First-principles data

Q: What does scalar-relativistic MP2 give for an isolated system of one neutral osmium atom and one neutral lead atom (lowest state found, referenced to the free atoms) (remark: not checked against measurements; lacks spin-orbit coupling, which matters here; less sure, as one determinant describes the pair poorly)?
A: The interaction energy (2.4 Å apart) is -2.811 eV.

Q: What does LDA give for polar orthorhombic (Pca21) Hf0.5Zr0.5O2 with Al on 12.5% of the cation sites and F on 6.25% of the anion sites (stress-free, one quasi-random Hf14Zr14Al4O60F4 cell) (remark: not checked against measurements; a more distorted form of the stress-free polar phase is lower)?
A: The lattice constant a is 5.202 Å, the lattice constant b is 4.951 Å and the lattice constant c is 5.006 Å.

Q: What does binary-encounter-Bethe (BEB) theory on Hartree-Fock orbitals with an ωB97M-V threshold give for gaseous GaMe2(GeH3) (name: (germyl)dimethylgallium) (remark: not checked against measurements)?
A: The peak total electron-impact ionization cross section is 13.8 Å² and the electron energy at the peak of the ionization cross section is 66 eV.

Q: What does RPBE//rev-vdW-DF2 give for SiH₄* on mixed Ru/Si-terminated RuSi(110) (CsCl structure) (remark: the same calculation in rev-vdW-DF2 missed its lab check; some starts fell apart, so it may be short-lived)?
A: The adsorption energy (negative if bound) is -0.94 eV.

Q: What does r2SCAN on r2SCAN+rVV10 geometries give for a C atom (bonded to H and 2 C, and to Si of the surface; one of 3 alike) of intact adsorbed aniline on clean NiSi(010) surface (indexed in Pnma with b as the shortest axis) (coverage 0.89 × 10¹⁴ cm⁻²) (remark: the thin slab distorts; the surface is metastable, as it has a lower form)?
A: The Bader charge of C (ground state) is -0.44 e, the Bader charge of C (with the core hole, counting its charge) is -1.34 e, the adsorbate's gain of Bader electrons with the core hole (which overstates the charge transfer) is 0.65 and the range of the initial-state C 1s shifts over the like atoms (highest less lowest) is 0.15 eV.

Task: estimate the PBEsol ΔSCF on r2SCAN+rVV10 geometries result for bare β-Ga2O3(010) (remark: its lab check passed, but had no case like this; the surface is metastable, as it has a lower form; its calibration, in a metal, may not carry over).
Answer: core-level Ga 2p3/2 binding energy (interior line, about 4 Å deep, from the vacuum level, calibrated to one measured line) 1122.89 eV

Q: What does transition-state theory on rev-vdW-DF2//r2SCAN+rVV10 give for the reaction [C5H14NSi]* + MoCp2H2 → H* + [C5H14NSi]MoH(C5H5)2* (MoCp2H2 = bis(cyclopentadienyl)dihydridomolybdenum) at a full inhibitor layer of (dimethylamino)trimethylsilane (bound by SiMe3(NMe2) → SiC5H14N* + ½ H2; 2.0 per nm²) on bare W(110) (1.48 nm² cell, gas at 10 Pa) (remark: not checked against measurements; a structure isn't fully relaxed; from a constrained structure, not a true saddle; the final products' energy is unknown; with estimated vibrations)?
A: The log10 of the net rate per site in s⁻¹, ignoring competing reactions (150 °C) is -44.4, the log10 of the net rate per site in s⁻¹, ignoring competing reactions (250 °C) is -36.1 and the log10 of the net rate per site in s⁻¹, ignoring competing reactions (350 °C) is -30.5.

Task: estimate the PBEsol on rescaled r2SCAN geometries result for a single O atom inserted into amorphous Ru₇₂B₂₈ (in one cell, at the most stable site, with nearby atoms B 1.44, Ru 2.04, Ru 2.10, Ru 2.16, Ru 2.44 Å away, without zero-point energy) (remark: not checked against measurements; a learned potential made the glass).
Answer: solution energy at the most stable site (per atom, from triplet O2 gas) -0.50 eV

Task: estimate the PBEsol result for the Er_Al defect in alpha-Al₂O₃ (zero net charge).
Answer: distance from Er to O (the 3 nearest O) 2.05 Å, stretching force constant between Er and O (the 3 nearest O) 15.4 eV/Å², distance from Er to O (the 4th to 6th nearest O) 2.26 Å and stretching force constant between Er and O (the 4th to 6th nearest O) 3.7 eV/Å²

Task: estimate the scalar-relativistic PBE0 result for an isolated system of one neutral carbon atom and one neutral antimony atom (CM-frame energies, classical scattering off the repulsive wall of the lowest electronic state found) (remark: not checked against measurements).
Answer: momentum-transfer cross section (at 100 eV) 2.87 Å², momentum-transfer cross section (at 300 eV) 1.62 Å², momentum-transfer cross section (at 1000 eV) 0.775 Å² and momentum-transfer cross section (at 3000 eV) 0.335 Å²

Task: estimate the r2SCAN+rVV10 result for polar orthorhombic (Pca21) ZrO2 with Ce on 6.25% of the cation sites ((111) film at 0% biaxial strain, one quasi-random Zr30Ce2O64 cell, single domain, axis 1 the long one and 3 along the polarization as counted from fluorite).
Answer: clamped-ion piezoelectric constant e33 0.66 C/m², internal-strain part of the piezoelectric constant e33 -2.38 C/m² and clamped-ion elastic constant C33 416 GPa

Task: estimate the LAK ΔSCF on r2SCAN geometries result for a hydroxyl's O at interstitial H (charge -1; with two electrons trapped on metals) in amorphous InGaZnO4 (cooled at 270 K/ps) (remark: a learned potential made the glass; without the cell's charged background, about 0.2 eV higher per unit of positive charge; some sites may ionize in a larger cell; some sites aren't minima in HSE06; most sites include a lasting rearrangement of the glass; most sites are probably less stable than at charge +1).
Answer: core-level O 1s binding-energy shift (relative to its element's mean in the defect-free film, mean over 32 sites) 1.28 eV, core-level O 1s binding-energy shift (relative to its element's mean in the defect-free film, lowest of 32 sites) 0.09 eV, core-level O 1s binding-energy shift (relative to its element's mean in the defect-free film, highest of 32 sites) 2.25 eV, core-level O 1s binding-energy shift (relative to its element's mean in the defect-free film, mean over the 3 sites where it's bonded to 2 Ga and 1 Zn) 1.99 eV, core-level O 1s binding-energy shift (relative to its element's mean in the defect-free film, mean over the 4 sites where it's bonded to 2 In) 0.45 eV and core-level O 1s binding-energy shift (relative to its element's mean in the defect-free film, mean over the 5 sites where it's bonded to 2 In and 1 Zn) 1.07 eV

Task: estimate the r2SCAN result for an extra Cu atom in amorphous Ga2O3 (charge +2, mean over cells) (remark: a learned potential made the glass).
Answer: Bader charge of Cu (at the start of migration) 1.15 e, net spin moment (at the start of migration) 1 μB, distance from Cu to its nearest atom (at the start of migration) 1.85 Å and strain energy of the glass (at the start of migration) 3.25 eV

Task: estimate the r2SCAN-D4//ωB97X-D3(BJ) result for the gas-phase ion-pair formation e⁻ + WCp(CO)2 → WCp(CO)⁻ + CO⁺ + e⁻ (remark: not checked against measurements; a ground state's spin is unsure).
Answer: thermochemical threshold energy at 0 K 15.40 eV

Q: What does r2SCAN+rVV10 give for hydroxylated anatase TiO2(001), with 4.7 terminal OH per nm², after adsorbing 1.6 HF per nm² (1.28 nm² cell) (remark: a rebuilt layer, which a real surface needn't reach)?
A: The highest occupied level of the slab's upper half (relative to vacuum) is -7.62 eV and the lowest unoccupied level of the slab's upper half (relative to vacuum) is -4.81 eV.

Q: What does HSE06 on r2SCAN+rVV10 geometries give for wurtzite AlN alloyed with Zn and Zr at 25% and 25% of the cation sites, respectively (zero stress, one Al₂₄Zn₁₂Zr₁₂N₄₈ special quasirandom structure (SQS)) (remark: this method missed its lab check)?
A: The calculated band gap (counting any defect levels) is 2.75 eV.

Q: What does HISS give for interstitial H near SiO₂ on the (0001) and (000-1) faces of 4H-SiC (0.6 Å into the amorphous SiO2 from interface 1, the Si face, (0001), of 4H-SiC against SiO2, bonded to 1 Si at charge +1, bonded to 1 Si at charge -1) (remark: one site in one model; the same calculation in HSE06 missed its lab check)?
A: The transition level above valence band of 4H-SiC (+1/0) is 1.64 eV and the transition level above valence band of 4H-SiC (0/-1) is 2.77 eV.

Q: What does r2SCAN give for Nb_Ni at the (112) APB in AlNi (Pm3̄m, #221) (1/2[111̄] translation across the fault plane) (remark: not checked against measurements; may be too low, as whole planes slid)?
A: The segregation energy (on the site nearest the fault plane, negative if bound) is -1.195 eV.

Q: What does LAK on r2SCAN geometries give for an In atom (neighbours O at 2.11, 2.14, 2.30, 2.35, 2.39 and 2.56 Å; nearest metal Ga at 3.03 Å; 2.07 Å from the defect) at an O vacancy (charge +1; the missing O was bonded to 2 In and 1 Ga; nearest metals Ga at 1.7 Å, In at 2.0 Å, In at 2.1 Å, In at 3.1 Å and Ga at 3.2 Å) in amorphous In-Ga-Zn-O (In:Ga:Zn = 4:2:3) (remark: a learned potential made the glass; this form is never the stable one in HSE06)?
A: The net s spin on the atom (in its PAW sphere) is 0.033 electrons, the net p spin on the atom (in its PAW sphere) is 0.038 electrons and the net d spin on the atom (in its PAW sphere) is 0.009 electrons.

Q: What does HSE06-D3(BJ) give for the band of the wag of NH2 bonded to Hf and Si (the higher in wavenumber of 2 such; one mode per cell) at the reacting site after the step N-H* + HfCl4 → N-HfCl3* + HCl on α-cristobalite SiO2(101) with 4.9 NH2 per nm² (1.6 nm² cell) (remark: not checked against measurements; one of several forms of this termination; the product may have lower forms)?
A: The infrared intensity (per cell, field normal to the surface) is 41 km/mol.

Task: estimate the r2SCAN result for In-site C at the 30° P-core Shockley partial in InP (F4̄3m, #216) (Burgers vector 1/6⟨112⟩, line along ⟨110⟩, glide plane (111), core structure: glide set, with its core atoms paired along the line, one defect per 16.7 Å of line).
Answer: distance from C to its nearest atom (in the bulk, charge +1) 1.99 Å and Löwdin charge of C (in the bulk, charge +1) -0.42 e

Task: estimate the r2SCAN+rVV10 result for a bilayer of WSSe (S-W-Se from the bottom) on WSSe (Se-W-S from the bottom) in AbA BaB stacking (stacking listed bottom to top, anions in uppercase) (remark: not checked against measurements).
Answer: valence band maximum relative to the vacuum above (at Γ) -4.778 eV, share of the valence band maximum on layer 1 from the bottom 50 %, share of the valence band maximum on layer 2 from the bottom 50 %, conduction band minimum relative to the vacuum above (at K) -3.464 eV, share of the conduction band minimum on layer 1 from the bottom 50 % and share of the conduction band minimum on layer 2 from the bottom 50 %

Task: estimate the PBE0-D3(BJ)/SMD//B3LYP-D4 result for the wet-etch step in which HF and H₃O⁺ in water jointly break the Y-O bond of the Y₂O₃ cluster model Y(OH)F(H₂O)-OY(OH)₂(H₂O) (pathway with the new ligand coordinating to the metal first, 3 additional explicit waters, preformed etchant complex at 1 mol/L) (remark: this method missed its lab check; the change with temperature is unreliable; rough, as its top isn't a saddle; the metal has fewer neighbors than in many solids, so may react far more easily than its film; the metal may hold too few waters; ωB97M-V's barriers on metals are below measured ones; forms with a further bridge, which can be much lower, were left out).
Answer: log10 of the Eyring rate per bond in s⁻¹ (80 °C, 1 mol/L of preassociated etchant) 6.7

Task: estimate the r2SCAN+rVV10 result for polar orthorhombic HfO₂ with Ti substituting for 6.25% of the cations (stress-free, single Hf₃₀Ti₂O₆₄ special quasirandom structure, lowest-barrier path found without constraints for polarization reversal in 32 formula units).
Answer: volume per cation site (at the transition state) 32.55 Å³ and calculated band gap (at the transition state) 3.32 eV